Computed values

Task: estimate the PBEsol result for trigonal Al₃NP₂ [No. 156] (+1.6% biaxial strain in the (11-20) plane) (remark: without LO-TO splitting).
Answer: highest-frequency Γ mode without LO–TO splitting 646 cm-1